Simulation summary

rhombohedral LaYS2 [R-3m], neutral sulfur-site vacancy, 28 atoms/cell | hybrid DFT (HSE06) | density of states within about 0.4 eV of the Fermi level 0.415 states/eV per atom
Zr2InN [P63/mmc], W substituting for Zr, 25% W | r2SCAN+D3(BJ) | density of states within about 0.4 eV of the Fermi level 0.447 states/eV per atom
cubic MgHfRhGa [F-43m], neutral gallium-site vacancy, 32 atoms/cell | HSEsol | density of states within about 0.4 eV of the Fermi level 0.409 states/eV per atom
rhombohedral PtTe [R-3m], aluminum on the platinum site, substitution level 1/14 | vdW-DF2 | density of states within about 0.4 eV of the Fermi level 0.494 states/eV per atom
CoAuAgSn2 [P3m1] | DFT (LDA) | density of states within about 0.4 eV of the Fermi level 0.481 states/eV per atom | largest spin moment on one atom 0.001 μB
HfTa2NbN4 [P3m1] | MS-PBEl | density of states within about 0.4 eV of the Fermi level 0.225 states/eV per atom
trigonal ordered Hf1.5Zr0.5N [P-3m1], tungsten on the zirconium site, substitution level 1/6 | vdW-DF-C09 | density of states within about 0.4 eV of the Fermi level 0.646 states/eV per atom
Pt2S3 [R-3m], Co substituting for Pt (3-fold site), 1 in 12 | r2SCAN+rVV10 | density of states within about 0.4 eV of the Fermi level 0.243 states/eV per atom
tetragonal La2Ir4GaSi3 [P-4m2], neutral iridium-site vacancy (site 2 of 3), 30 atoms/cell | r2SCAN+SOC | density of states within about 0.4 eV of the Fermi level 0.532 states/eV per atom
cubic Fe2CoGe [F-43m], copper on the iron site (next to 4 Fe and 4 Ge), dopant: Cu, 25% | optB88-vdW | density of states within about 0.4 eV of the Fermi level 0.749 states/eV per atom | spin polarisation near the Fermi level -38.90 % | net spin moment of the cell 9.184 μB | largest spin moment on one atom 2.628 μB
monoclinic Ag2NiCr2Se6 [C2/m] | DFT (r2SCAN) | density of states within about 0.4 eV of the Fermi level 0.265 states/eV per atom | largest spin moment on one atom 2.982 μB
VMo2TaS8 [Pmm2], neutral Mo vacancy (site 2 of 2), 24-atom cell | DFT (LDA) (remark: doubtful: the cell, or its vacuum, may be too small for this result) | density of states within about 0.4 eV of the Fermi level 0.414 states/eV per atom
hexagonal YbCu2 [P63/mmc], gold on the copper site (site 2 of 2), dopant: Au, 4.17% | BEEF-vdW (remark: doubtful: the average over energy may be far from the value at the Fermi level itself, and can even change the other way) | density of states within about 0.4 eV of the Fermi level 0.474 states/eV per atom
monoclinic ZrTi2Al5 [C2/m], neutral zirconium-site vacancy, 32 atoms/cell | DFT (PBEsol) (remark: doubtful: it relaxed to a cell whose proportions differ from the given one's by over 8%) | density of states within about 0.4 eV of the Fermi level 0.559 states/eV per atom
tetragonal PdAuSn4 [P4/mmm], gallium on the tin site, substitution level 1/16 | DFT (PBEsol) | density of states within about 0.4 eV of the Fermi level 0.419 states/eV per atom
La3Y3ScSe8 [R-3m] | hybrid DFT (HSE06) | density of states within about 0.4 eV of the Fermi level 0.406 states/eV per atom
orthorhombic BaPd4B [Pnma], neutral interstitial palladium, 24 atoms/cell | hybrid DFT (HSE06) | density of states within about 0.4 eV of the Fermi level 0.223 states/eV per atom
Ca2MgZn3 [P63/mmc], neutral Ca vacancy, 36-atom cell | DFT (LDA) | density of states within about 0.4 eV of the Fermi level 0.555 states/eV per atom
hexagonal Ti3Sn | HSE12 | density of states within about 0.4 eV of the Fermi level 0.680 states/eV per atom
monoclinic Y4GeBiSe2 [P2/m] | r2SCAN+SOC | density of states within about 0.4 eV of the Fermi level 0.273 states/eV per atom
orthorhombic TiMnGe [Ima2] | DFT (r2SCAN) (remark: doubtful) | density of states within about 0.4 eV of the Fermi level 0.416 states/eV per atom | spin polarisation near the Fermi level 7.67 % | largest spin moment on one atom 3.481 μB
Ag6InAu [Pmm2] | hybrid DFT (HSE06) | density of states within about 0.4 eV of the Fermi level 0.241 states/eV per atom
hexagonal YPt3Ni2 [P6/mmm] | vdW-DF-C09 | density of states within about 0.4 eV of the Fermi level 0.879 states/eV per atom
hexagonal MnHgSe2 [P63/mmc], neutral mercury-site vacancy, 32 atoms/cell | DFT (LDA) | density of states within about 0.4 eV of the Fermi level 0.458 states/eV per atom | spin polarisation near the Fermi level -34.39 % | net spin moment of the cell 22.73 μB | largest spin moment on one atom 2.852 μB